{"formula": "SnPbSTe", "sg": "R3m", "xc": "LDA", "remark": "doubtful: the gap is so narrow that the bands may be inverted", "CBM effective mass [m_0]": 0.35}
{"formula": "SrLaZnSbO6", "sg": "F-43m", "xc": "PBEsol", "CBM effective mass [m_0]": 0.25}
{"formula": "rhombohedral iron(III) fluoride", "sg": "R-3c", "case": "under +1.12% shear between [11-20] and [1-100]", "xc": "PBEsol", "remark": "doubtful", "CBM effective mass [m_0]": 5.14}
{"formula": "ZnSn3O4", "sg": "P4mm", "xc": "LDA", "CBM effective mass [m_0]": 0.44}
{"formula": "LaYAl2O6", "sg": "P4/mmm", "xc": "PBE", "CBM effective mass [m_0]": 0.53}
{"formula": "ordered Mg0.5Zn0.5O", "sg": "P3m1", "case": "ε_biax = +3% in the (0001) plane", "xc": "mBJ", "CBM effective mass [m_0]": 0.42}
{"formula": "w-boron nitride", "sg": "P63mc", "xc": "WC", "CBM effective mass [m_0]": 0.41}
{"formula": "LiSrP", "sg": "P-62m", "xc": "LDA", "CBM effective mass [m_0]": 0.34}
{"formula": "In2GaScN4", "sg": "Pm", "case": "in the In2GaAlN4 lattice", "xc": "LDA", "CBM effective mass [m_0]": 0.20}
{"formula": "ZnAl2O4 spinel", "sg": "Fd-3m", "case": "+2.4% biaxial strain in the (001) plane", "xc": "LDA", "CBM effective mass [m_0]": 0.34}
{"formula": "Mg2Cd2ZnHgTe6", "sg": "C2", "case": "ε_biax = +1% in the (100) plane", "xc": "LDA", "CBM effective mass [m_0]": 0.08}
{"formula": "Sc5AlIn2N8", "sg": "P2", "case": "ε_biax = -2.25% in the (001) plane", "xc": "PBE", "remark": "doubtful", "CBM effective mass [m_0]": 0.45}
{"formula": "KLaO2", "sg": "R-3m", "case": "ε_biax = +1.2% in the (10-10) plane", "xc": "LDA", "remark": "doubtful", "CBM effective mass [m_0]": 0.78}
{"formula": "K3TaNb2O9", "sg": "P4mm", "xc": "PBEsol", "CBM effective mass [m_0]": 0.40}
{"formula": "hexagonal diamond Si", "sg": "P63/mmc", "case": "+1% biaxial strain in the (10-10) plane, other dimensions held", "expt.": "unstrained Si (phase not stated): electron mass = 0.19 m_e (smallest effective mass)", "xc": "LDA", "remark": "doubtful: the gap is so narrow that the bands may be inverted", "CBM effective mass [m_0]": 0.27}
{"formula": "MgZnSi2O6", "sg": "R3", "case": "-3.6% uniaxial strain along [11-20], other dimensions held", "xc": "PBEsol", "CBM effective mass [m_0]": 0.41}
{"formula": "sodium bismuth titanate", "sg": "P4mm", "xc": "r2SCAN", "remark": "doubtful", "CBM effective mass [m_0]": 0.98}
{"formula": "TiPt2S2Se4", "case": "atomically thin sheet, uniaxial ε = -1% along the shortest lattice translation", "xc": "PBEsol", "CBM effective mass [m_0]": 0.72}
{"formula": "AlGaO3", "sg": "R32", "xc": "LDA", "CBM effective mass [m_0]": 0.32}
{"formula": "aluminum nitride", "sg": "Fm-3m", "case": "at a pressure of 1.5 GPa", "xc": "PBEsol", "CBM effective mass [m_0]": 0.39}
{"formula": "Mg4GeSiO8", "sg": "P3m1", "case": "uniaxial strain ∥ [0001]: -0.8%", "xc": "r2SCAN", "remark": "doubtful: the differences between the cells may be largely numerical noise or rounding", "CBM effective mass [m_0]": 0.44}
{"formula": "SrCaZr2O6", "sg": "I-42m", "xc": "LDA", "CBM effective mass [m_0]": 0.91}
{"formula": "Ga4Te3Se", "sg": "P3m1", "case": "+1% uniaxial strain along [0001]", "xc": "r2SCAN", "remark": "doubtful", "CBM effective mass [m_0]": 0.16}
{"formula": "Ge2Bi2Te5", "sg": "R3m", "xc": "rSCAN", "CBM effective mass [m_0]": 0.20}
{"formula": "chromium trioxide", "sg": "Ama2", "case": "ε_biax = -2.4% in the (001) plane", "xc": "PBE+D3(BJ)", "remark": "doubtful: the k-points may have missed a band edge, or a crossing of bands", "CBM effective mass [m_0]": 5.93}
{"formula": "In4P3As", "sg": "P3m1", "xc": "PBEsol", "remark": "doubtful: the gap is so narrow that the bands may be inverted", "CBM effective mass [m_0]": 0.03}
{"formula": "AgTaO3", "sg": "Pm-3m", "case": "-3% biaxial strain in the (001) plane, other dimensions held", "xc": "PBE", "CBM effective mass [m_0]": 0.34}
{"formula": "yttrium oxide", "sg": "R-3c", "case": "ε_biax = -0.8% in the (11-20) plane", "xc": "PBE", "CBM effective mass [m_0]": 0.51}
{"formula": "ordered In1.5Ga0.5O3", "sg": "R3", "case": "ε_biax = +1.2% in the (11-20) plane", "xc": "PBEsol", "CBM effective mass [m_0]": 0.16}
{"formula": "CaCdSn6S8", "sg": "P-42m", "xc": "r2SCAN", "CBM effective mass [m_0]": 0.52}
{"formula": "ordered ZnS0.5Se0.5", "sg": "P3m1", "case": "uniaxial strain ∥ [0001]: +1%", "xc": "PBEsol", "CBM effective mass [m_0]": 0.13}
{"formula": "W3MoS4Se4", "sg": "Pm", "case": "uniaxial strain ∥ [010]: -0.75%", "xc": "PBE+D3(BJ)", "remark": "doubtful", "CBM effective mass [m_0]": 0.61}